Calculated properties

We ran GGA-PBEsol on α-WB in I41/amd (remark: not checked against measurements) and found that its spin-summed Fermi surface area is 29.4 Å⁻², its Fermi velocity averaged over the Fermi surface is 7.10 ×10⁵ m/s and its Fermi-level DOS per atom is 0.293 states/(eV atom). We ran RPBE on CaAu2 in Imma, no. 74 (remark: not checked against measurements) and found that its spin-summed Fermi surface area is 19.0 Å⁻², its Fermi velocity averaged over the Fermi surface is 8.92 ×10⁵ m/s and its Fermi-level DOS per atom is 0.329 states/(eV atom).